Calculations on Pb2PtO4 (Pbam) with r²SCAN yield an occupation n_6s per Pb atom of 1.7, a mean energy of the filled lead 6s states measured from the valence band edge of -6.56 eV, an occupation n_6p per Pb atom of 1.1, a mean energy of the filled lead 6p states measured from the valence band edge of -3.50 eV, an occupation n_5d per Pt atom of 7.6 and a mean energy of the filled platinum 5d states measured from the valence band edge of -4.01 eV.
Calculations on Zn₂Zr₃Y₂ (R3m) with r²SCAN yield an occupation n_4d per Y atom of 2.4, a DOS-weighted average of E − EF over occupied Y 4d states of -1.63 eV, an occupation n_4d per Zr atom of 3.2, a DOS-weighted average of E − EF over occupied Zr 4d states of -1.45 eV, an occupation n_3d per Zn atom of 9.9 and a DOS-weighted average of E − EF over occupied Zn 3d states of -7.23 eV.
Calculations on Al₈Ni₄Sc (I4/mmm) with r²SCAN yield an occupation n_3d per Sc atom of 2.0, a DOS-weighted average of E − EF over occupied Sc 3d states of -2.16 eV, an occupation n_3d per Ni atom of 8.9, a DOS-weighted average of E − EF over occupied Ni 3d states of -2.49 eV, an occupation n_3p per Al atom of 2.3 and a DOS-weighted average of E − EF over occupied Al 3p states of -4.20 eV.
Calculations on GaNi₂La₂ (Immm) with r²SCAN yield an occupation n_5d per La atom of 2.3, a DOS-weighted average of E − EF over occupied La 5d states of -2.10 eV, an occupation n_4f per La atom of 0.2, a DOS-weighted average of E − EF over occupied La 4f states of -1.46 eV, an occupation n_3d per Ni atom of 8.9 and a DOS-weighted average of E − EF over occupied Ni 3d states of -1.80 eV.
Calculations on PdKBrF₂ (Cmcm) with r²SCAN yield an occupation n_2p per F atom of 5.6 and a DOS-weighted average of E − EF over occupied F 2p states of -4.30 eV.
Calculations on Cm₃SbO₇ (Cmcm) with r²SCAN yield a Cm 6d PDOS per atom integrated over occupied states of 1.1, a centroid of the occupied Cm 6d PDOS (VBM set to zero) of -3.47 eV, a Cm 5f PDOS per atom integrated over occupied states of 7.1, a centroid of the occupied Cm 5f PDOS (VBM set to zero) of -1.15 eV, an occupation n_5s per Sb atom of 0.7 and a mean energy of the filled antimony 5s states measured from the valence band edge of -8.84 eV.
With r2SCAN+U, we obtain for Ra2NiPoO6 (R-3m) an occupation n_3d per Ni atom of 8.2, a mean energy of the filled nickel 3d states measured from the valence band edge of -2.81 eV, an occupation n_6p per Po atom of 1.3, a mean energy of the filled polonium 6p states measured from the valence band edge of -4.75 eV, an occupation n_2p per O atom of 5.2 and a mean energy of the filled oxygen 2p states measured from the valence band edge of -1.94 eV.
Calculations on Rb3U2NpS6 (C2/m) with r2SCAN+rVV10 yield an occupation n_4p per Rb atom of 6.0, a DOS-weighted average of E − EF over occupied Rb 4p states of -12.51 eV, an occupation n_6d per U atom of 2.0, an occupation n_5f per U atom of 3.1, a DOS-weighted average of E − EF over occupied U 5f states of -0.56 eV and an occupation n_6d per Np atom of 2.0.
With r²SCAN, we obtain for Zn₄Pd₃MgLa₂ (P4̄m2) an occupation n_3d per Zn atom of 10 and a DOS-weighted average of E − EF over occupied Zn 3d states of -7.39 eV.
Calculations on Nb₂CoBaO₈ (P1̄) with r2SCAN+U yield an occupation n_2p per O atom of 4.9 and a mean energy of the filled oxygen 2p states measured from the valence band edge of -2.01 eV.
Calculations on Au₂CuTe₄ (C2/m) with r²SCAN yield an occupation n_3d per Cu atom of 9.7, a DOS-weighted average of E − EF over occupied Cu 3d states of -3.04 eV, an occupation n_5d per Au atom of 9.6, a DOS-weighted average of E − EF over occupied Au 5d states of -4.87 eV, an occupation n_5s per Te atom of 1.9 and a DOS-weighted average of E − EF over occupied Te 5s states of -11.70 eV.
With r²SCAN, we obtain for GdZnIn (P63/mmc) an occupation n_5d per Gd atom of 2.4, a DOS-weighted average of E − EF over occupied Gd 5d states of -2.12 eV, an occupation n_4f per Gd atom of 7.0, a DOS-weighted average of E − EF over occupied Gd 4f states of -5.65 eV, an occupation n_3d per Zn atom of 9.9 and a DOS-weighted average of E − EF over occupied Zn 3d states of -7.45 eV.
Calculations on PuBiRb₂S₄ (P2/m) with r2SCAN+rVV10 yield an occupation n_5f per Pu atom of 5.3, a mean energy of the filled plutonium 5f states measured from the valence band edge of -0.51 eV, an occupation n_3p per S atom of 4.8 and a mean energy of the filled sulfur 3p states measured from the valence band edge of -2.67 eV.
With r2SCAN+U+rVV10, we obtain for MnYCl₆ (C2) an occupation n_4d per Y atom of 1.6, an occupation n_3d per Mn atom of 5.1, a mean energy of the filled manganese 3d states measured from the valence band edge of -3.98 eV, an occupation n_3p per Cl atom of 5.4 and a mean energy of the filled chlorine 3p states measured from the valence band edge of -2.26 eV.
Calculations on Au₄Y₃Si₄ (Immm) with r²SCAN yield an occupation n_4d per Y atom of 2.2, a DOS-weighted average of E − EF over occupied Y 4d states of -3.03 eV, an occupation n_5d per Au atom of 9.6, a DOS-weighted average of E − EF over occupied Au 5d states of -5.71 eV, an occupation n_3p per Si atom of 3.2 and a DOS-weighted average of E − EF over occupied Si 3p states of -3.62 eV.
With r²SCAN, we obtain for Ra2LuBiO6 (Fm-3m) an occupation n_6p per Bi atom of 1.2, a mean energy of the filled bismuth 6p states measured from the valence band edge of -3.73 eV, an occupation n_2p per O atom of 5.1 and a mean energy of the filled oxygen 2p states measured from the valence band edge of -1.47 eV.
Calculations on Ag₂K₃Cl₆ (I4/mmm) with r2SCAN+rVV10 yield an occupation n_3p per K atom of 6.0, a DOS-weighted average of E − EF over occupied K 3p states of -12.39 eV, an occupation n_4d per Ag atom of 9.7, a DOS-weighted average of E − EF over occupied Ag 4d states of -3.03 eV, an occupation n_3p per Cl atom of 5.7 and a DOS-weighted average of E − EF over occupied Cl 3p states of -2.29 eV.
With r²SCAN, we obtain for Zn₅Au₁₂Sr₂ (R3̄m) an occupation n_5d per Au atom of 9.8, a DOS-weighted average of E − EF over occupied Au 5d states of -4.68 eV, an occupation n_3d per Zn atom of 10 and a DOS-weighted average of E − EF over occupied Zn 3d states of -7.73 eV.
Calculations on Ca3Ir2Zn3 (Pnma) with r²SCAN yield an occupation n_5d per Ir atom of 8.8, a DOS-weighted average of E − EF over occupied Ir 5d states of -2.08 eV, an occupation n_3d per Zn atom of 10 and a DOS-weighted average of E − EF over occupied Zn 3d states of -7.16 eV.
Calculations on AlPd₁₄Fe (P4/mmm) with r²SCAN yield an occupation n_3d per Fe atom of 6.3, a DOS-weighted average of E − EF over occupied Fe 3d states of -4.11 eV, an occupation n_4d per Pd atom of 9.3, a DOS-weighted average of E − EF over occupied Pd 4d states of -2.68 eV, an occupation n_3p per Al atom of 2.0 and a DOS-weighted average of E − EF over occupied Al 3p states of -4.00 eV.
Calculations on ZrSc₃N₃ (I4̄3m) with r²SCAN yield an occupation n_3d per Sc atom of 1.6, a DOS-weighted average of E − EF over occupied Sc 3d states of -3.11 eV, an occupation n_4d per Zr atom of 2.6, a DOS-weighted average of E − EF over occupied Zr 4d states of -2.74 eV, an occupation n_2p per N atom of 4.2 and a DOS-weighted average of E − EF over occupied N 2p states of -4.32 eV.
Calculations on HfTl₄S₄ (P1̄) with r2SCAN+rVV10 yield an occupation n_6s per Tl atom of 1.8, a mean energy of the filled thallium 6s states measured from the valence band edge of -4.18 eV, an occupation n_6p per Tl atom of 1.1, an occupation n_5d per Hf atom of 2.5, an occupation n_3p per S atom of 4.6 and a mean energy of the filled sulfur 3p states measured from the valence band edge of -2.14 eV.
With r2SCAN+U, we obtain for MoWCu₂Sr₄O₁₂ (P4/m) an occupation n_3d per Cu atom of 9.1, a mean energy of the filled copper 3d states measured from the valence band edge of -3.46 eV, an occupation n_5d per W atom of 3.0, a mean energy of the filled tungsten 5d states measured from the valence band edge of -4.59 eV, an occupation n_4d per Mo atom of 3.3 and a mean energy of the filled molybdenum 4d states measured from the valence band edge of -4.63 eV.
With r²SCAN, we obtain for calcium selenogallate (Fddd) an occupation n_4s per Ga atom of 1.0, a mean energy of the filled gallium 4s states measured from the valence band edge of -6.76 eV, an occupation n_4p per Ga atom of 1.7, an occupation n_4p per Se atom of 4.7 and a mean energy of the filled selenium 4p states measured from the valence band edge of -1.97 eV.
Calculations on Mo2Zn9Ga3 (P-3m1) with r²SCAN yield an occupation n_4p per Ga atom of 2.4 and a DOS-weighted average of E − EF over occupied Ga 4p states of -4.27 eV.
With r²SCAN, we obtain for TaPdBa₄O₈ (Cmmm) an occupation n_2p per O atom of 5.1 and a mean energy of the filled oxygen 2p states measured from the valence band edge of -2.86 eV.
With r2SCAN+U, we obtain for RhFe₂Ba₃O₉ (P3̄m1) an occupation n_5p per Ba atom of 5.9, a mean energy of the filled barium 5p states measured from the valence band edge of -10.17 eV, an occupation n_3d per Fe atom of 5.7, a mean energy of the filled iron 3d states measured from the valence band edge of -5.17 eV, an occupation n_4d per Rh atom of 6.6 and a mean energy of the filled rhodium 4d states measured from the valence band edge of -4.56 eV.
With r²SCAN, we obtain for ZrNb2Sb (Cmcm) an occupation n_5p per Sb atom of 3.5 and a DOS-weighted average of E − EF over occupied Sb 5p states of -3.97 eV.
With r²SCAN, we obtain for AlPtNiTi (F4̄3m) an occupation n_3d per Ti atom of 2.9, a DOS-weighted average of E − EF over occupied Ti 3d states of -2.86 eV, an occupation n_3d per Ni atom of 8.9, a DOS-weighted average of E − EF over occupied Ni 3d states of -2.01 eV, an occupation n_5d per Pt atom of 8.9 and a DOS-weighted average of E − EF over occupied Pt 5d states of -4.72 eV.
Calculations on C11H8CdClN3S (P-1) with r2SCAN+rVV10 yield an occupation n_1s per H atom of 0.7, a mean energy of the filled hydrogen 1s states measured from the valence band edge of -6.07 eV, an occupation n_3p per S atom of 4.3, a mean energy of the filled sulfur 3p states measured from the valence band edge of -1.86 eV, an occupation n_3p per Cl atom of 5.7 and a mean energy of the filled chlorine 3p states measured from the valence band edge of -1.54 eV.
Calculations on VHSe (P21/m) with r2SCAN+rVV10 yield an occupation n_3d per V atom of 3.9, a DOS-weighted average of E − EF over occupied V 3d states of -2.14 eV, an occupation n_1s per H atom of 1.2, a DOS-weighted average of E − EF over occupied H 1s states of -5.38 eV, an occupation n_4p per Se atom of 4.3 and a DOS-weighted average of E − EF over occupied Se 4p states of -3.33 eV.
Calculations on LaNiIn2 (Cmcm) with r²SCAN yield an occupation n_5s per In atom of 1.1, a DOS-weighted average of E − EF over occupied In 5s states of -5.75 eV, an occupation n_5p per In atom of 2.1 and a DOS-weighted average of E − EF over occupied In 5p states of -2.53 eV.